{"formula": "TiN(111)/o-Hf0.5Zr0.5O2/TiN(111) capacitor with 5.6 excess O atoms/nm²", "case": "Ti atom (bonded to 4 N at 2.08 to 2.12 Å and 2 O at 2.17 to 2.41 Å; bonded to the added N; in the electrode's outer plane that the polarization points away from) at N on O's site (1.3 Å outside the electrode's outer plane that the polarization points away from) in a stack", "xc": "LAK ΔSCF on r²SCAN geometries", "remark": "atoms' shifts narrowly missed their lab check; one small model of the interface; the oxide has a head-to-head domain wall", "ΔEB(Ti 2p) relative to the same atom in the defect-free system [eV]": 0.02}
{"formula": "[TiO(H3PO4)(H2O)4]²⁺ + H3PO4 ⇌ [Ti(H2PO4)(H3PO4)(OH)(H2O)3]²⁺ + H2O in water", "case": "ligand, in any protonation state: phosphate", "xc": "ωB97M-V/SMD//B3LYP-D4 with 12 explicit outer waters", "remark": "not checked against measurements, and ωB97M-V/SMD's mean absolute error on binding constants is 2.5 log units", "log10 equilibrium constant (25 °C)": 1.1, "ΔG° of reaction at 25 °C [kJ mol⁻¹]": -6.1}
{"formula": "Al3Ni", "sg": "Pnma", "case": "one extra Al atom, having taken the site of one Ni, which it pushed off", "xc": "RPBE + dilute-defect thermodynamics", "remark": "not checked against measurements", "low-temperature effective formation energy at exact stoichiometry [eV]": 1.90}
{"formula": "Ta(110) (clean surface)", "case": "C atom (in C8H13Pt; bonded to H and 2 C, and to 3 Ta of the surface) of reacted Pt(MeCp)Me3 (split into C8H13Pt (on Ta) and CH3 (on Ta)), coverage 0.81 per nm²", "xc": "PBEsol ΔSCF on r²SCAN+rVV10 geometries", "remark": "its lab check passed, but had no case like this; other products may be lower", "C 1s BE (vs. EF, one-point calibration to experiment) [eV]": 284.37}
{"formula": "lone oxygen adatom on monolayer MoTe2", "xc": "r²SCAN+rVV10", "d(ad–Te), shortest, most stable site [Å]": 1.83, "vertical adatom height in the most favourable adsorption site, referenced to the clean surface's outermost atom [Å]": 1.60, "Bader charge at the lowest-energy site [e]": -1.03, "adatom spin moment magnitude (Hirshfeld) at the preferred adsorption site [μB]": 0.00}
{"formula": "Ge(001)-(2×1) with all other surface sites capped by H", "case": "reaction BCl2* + H* → BCl* + HCl(g) (elimination from an adsorbed fragment; the group's Cl leaves with the other site's H, and its B atom bonds to that site) at neighbouring atoms of two dimers in one row (Ge-BCl2 and Ge-H), 2.56 nm² cell", "xc": "rev-vdW-DF2//r²SCAN+rVV10", "remark": "not checked against measurements", "reaction energy with products at infinite separation [eV]": 1.99, "energy change of reaction up to the adsorbed products [eV]": 1.79, "E_des of the gaseous product [eV]": 0.20}
{"formula": "α-quartz SiO2(10-10) with 7.6 vicinal silanols per nm²", "case": "etch step (*O)3Si(OH) + HF(g) + H2O(g) → (*O)2SiF(OH) + *OH + H2O(g) (HF breaking the Si-O back bond, with H2O as the proton's relay), 1.31 nm² cell", "xc": "transition-state theory on RPBE//r²SCAN+rVV10", "remark": "r2SCAN+rVV10 missed its lab check on barriers; a higher saddle may lie on the way", "log₁₀[k(25 °C)/s⁻¹] for reaction from the adsorbed complex": -30.5, "log₁₀[k(250 °C)/s⁻¹] for reaction from the adsorbed complex": -12.2, "log₁₀[k(600 °C)/s⁻¹] for reaction from the adsorbed complex": -2.5}
{"formula": "the reaction SiH4* → SiH3* + H* on Si-terminated NiSi2(111) precovered with 9.5 Cl per nm²", "case": "1.15 nm² cell", "xc": "RPBE//rev-vdW-DF2", "remark": "not checked against measurements; the surface itself rearranges; the layer rearranges into a higher form than its reference, and a lower one may exist", "reaction energy with each species adsorbed separately [eV]": 1.41}
{"formula": "polar orthorhombic ZrO2 (space group Pca2₁)", "case": "(011) film at +3% biaxial strain, uniform polarization reversal with the polar and spacer layers swapping roles", "xc": "DFT-r2SCAN", "remark": "not checked against measurements", "spontaneous polarisation along c, taken as half the switched charge [μC/cm²]": 40.0}
{"formula": "heavily Zr-doped α-Ga2O3 (R-3c), [Zr] = 6.5×10²⁰ cm⁻³ (1.56% of Ga sites)", "case": "periodic array of neutral dopants, at the undoped r2SCAN lattice, no spin-orbit coupling", "xc": "TASK on r²SCAN geometries", "remark": "the same calculation in HSE06 missed its lab check", "electron optical mass (pristine host, rigid-band model, same carrier concentration) [m0]": 0.388, "unscreened plasma energy Ep for an equal density of conduction electrons in the frozen band structure of the undoped crystal [eV]": 1.52}
{"formula": "amorphous indium gallium zinc oxide with an atomic ratio of In:Ga:Zn = 2:1:2", "case": "In atom (bonded to 4 O; 3.83 Å from the defect) at an O vacancy holding one H (charge -1; as H on metal; the missing O was bonded to 1 In, 1 Ga and 1 Zn; nearest metals Ga at 1.8 Å, Zn at 1.9 Å, Zn at 2.5 Å, In at 2.7 Å and Ga at 3.6 Å)", "xc": "DFT-r2SCAN", "remark": "such values missed their lab check, which had only other elements; a learned potential made the glass; it may ionize in a larger cell; metals trap two of the electrons, and in HSE06 such forms are almost never as stable as charge +1", "¹¹⁵In nuclear quadrupole coupling constant (C_Q) [MHz]": 216, "quadrupolar asymmetry": 0.35}
{"formula": "post-reaction complex of the ligand exchange Ga(C2H5)F2 + Zn(C2H5)2 → Ga(C2H5)2F + Zn(C2H5)F in the gas phase", "case": "singlet", "xc": "ωB97X-D3(BJ)", "relative entropy at 298 K and 1 bar (vs. separated reactants) [J/(mol K)]": -175.3, "additional inter-reactant F–Zn bond distance [Å]": 1.97, "Mayer bond order of the extra fluorine–zinc bond connecting the two reactant fragments": 0.38, "net Hirshfeld charge on the first reactant moiety [e]": -0.21}
{"formula": "5-layer MoSe2 in the AbA CaC AbA BcB CaC stacking sequence", "case": "sites lettered from the bottom, anions in capitals", "xc": "r²SCAN+rVV10", "vertical distance between the adjacent surface atomic planes of layers 1 and 2, counted from the bottom [Å]": 3.250, "vertical distance between the adjacent surface atomic planes of layers 2 and 3, counted from the bottom [Å]": 3.245, "vertical distance between the adjacent surface atomic planes of layers 3 and 4, counted from the bottom [Å]": 3.243, "vertical distance between the adjacent surface atomic planes of layers 4 and 5, counted from the bottom [Å]": 3.249}
{"formula": "substrate-free TiO2 film (tetragonal rutile, P42/mnm) with (110) orientation and 6 layers of cations", "case": "2×1 cell, bare, doped with 1 Ta for Ti and 1 N for O per 38 Å² cell, dopants in the second cation layer", "xc": "one-shot HSE06 on r²SCAN+rVV10 orbitals and geometries", "remark": "not checked against measurements", "solution energy (taking up monoclinic TaON and giving off rutile TiO2) [eV per Ta]": 0.517}
{"formula": "gaseous GaCl2(OSiH3)", "case": "name: dichloro(siloxo)gallium", "xc": "binary-encounter-Bethe (BEB) theory on G0W0 levels//ωB97X-D3(BJ)", "remark": "not checked against measurements", "Maxwell-averaged electron ionisation rate coefficient ⟨σv⟩ at Te = 2 eV [m³/s]": 2e-16, "Maxwell-averaged electron ionisation rate coefficient ⟨σv⟩ at Te = 3 eV [m³/s]": 2.2e-15, "Maxwell-averaged electron ionisation rate coefficient ⟨σv⟩ at Te = 5 eV [m³/s]": 1.7e-14, "Maxwell-averaged electron ionisation rate coefficient ⟨σv⟩ at Te = 10 eV [m³/s]": 9.7e-14}
{"formula": "the gas-phase dissociative ionization e⁻ + Pt(CO)2(thf) → Pt(CO)(thf) + CO⁺ + 2 e⁻", "case": "thf: tetrahydrofuran", "xc": "PBE0-D3(BJ)//ωB97X-D3(BJ)", "remark": "not checked against measurements", "thermodynamic energy threshold E_thr at 0 K [eV]": 14.96}
{"formula": "beta-silicon nitride", "case": "Os atom occupying a Si lattice site, charge +1, spin 1/2, about Cs symmetry, nucleus: Si with 4 N at 1.71 to 1.75 Å, 3.06 Å from the atom with the most spin, mean of 2 alike", "xc": "DFT-HSE06", "remark": "the isotropic part lacks core polarization", "²⁹Si A-tensor principal component of least magnitude [MHz]": 3.81, "intermediate-magnitude principal value of the ²⁹Si hyperfine tensor [MHz]": 4.98, "silicon-29 hyperfine interaction along the principal axis of strongest coupling [MHz]": 5.44}
{"formula": "Sc/Cl co-doped Hf0.5Zr0.5O2 (antipolar o-phase, Pbca, 6.25% Sc on cation sites, 3.12% Cl on anion sites)", "case": "stress-free, one quasi-random Hf15Zr15Sc2O62Cl2 cell", "xc": "HSE06 on r²SCAN+rVV10 geometries", "remark": "not checked against measurements", "calculated band-gap energy (counting any defect levels) [eV]": 5.49}
{"formula": "Cu", "sg": "Fm-3m", "case": "Co-S pair (Co on Cu's site and S on Cu's site), 108-site supercell", "xc": "RPBE on rescaled r²SCAN geometries", "remark": "not checked against measurements; only an order of magnitude, with no vibrational entropy", "log10 of the equilibrium association constant K = [XY]/([X][Y]) in dilute solution at 100 °C (pair and free-solute concentrations per host atom)": 2.9, "log10 of the equilibrium association constant K = [XY]/([X][Y]) in dilute solution at 400 °C (pair and free-solute concentrations per host atom)": 2.2}
{"formula": "amorphous In-Zn oxide (In:Zn = 2:1)", "case": "O atom (of a hydroxyl; neighbours Zn at 1.96 Å (which has 4 O), Zn at 1.97 Å (4 O), In at 2.46 Å (5 O); H at 0.973 Å; 0.97 Å from the defect) at interstitial H (charge -1; as a hydroxyl; nearest metals Zn at 2.3 Å, Zn at 2.4 Å, Zn at 2.7 Å, In at 2.7 Å and In at 3.0 Å)", "xc": "HSE06 on r²SCAN geometries", "remark": "such values missed their lab check; a learned potential made the glass; it may ionize in a larger cell; metals trap two of the electrons, and in HSE06 such forms are almost never as stable as charge +1", "oxygen-17 quadrupolar coupling C_Q [MHz]": -6.27, "quadrupolar asymmetry": 0.26}
{"formula": "adsorbed H atom on the (10-15) surface of Ru precovered with 2.4 C6H5C2H5 per nm²", "case": "1.69 nm² cell, PhEt: ethylbenzene", "xc": "rev-vdW-DF2", "net Bader charge of the adsorbate [e]": -0.23, "work function change upon adsorption, ΔΦ [eV]": 0.05, "maximum harmonic vibrational wavenumber of the adsorbate [cm⁻¹]": 1378}
{"formula": "single Sr interstitial in amorphous sp² BN", "case": "Fermi level at mid-gap", "xc": "DD-PBE0 on r²SCAN geometries", "remark": "not checked against measurements; the glass is a bond-switching model", "preferred charge state [e]": 2}
{"formula": "monoclinic hafnium oxide", "sg": "P21/c", "case": "Nb–La complex (Nb_Hf–La_Hf), charge +2, spin 1, about C1 symmetry, nucleus: O with 3 Hf at 2.13 to 2.16 Å, 1 O at 2.36 Å and 1 La at 2.37 Å, 2.36 Å from the atom with the most spin", "xc": "PBEsol on HSE06 geometries", "remark": "the sign means little, as η is near 1", "¹⁷O nuclear quadrupole coupling e²Qq/h [MHz]": -0.51}
{"formula": "gas-phase dissociative ionization e⁻ + GaF3(NHMe2) → GaF3 + HNMe2⁺ + 2 e⁻", "xc": "CCSD(T)//ωB97X-D3(BJ)", "remark": "not checked against measurements", "thermodynamic energy threshold E_thr at 0 K [eV]": 10.19}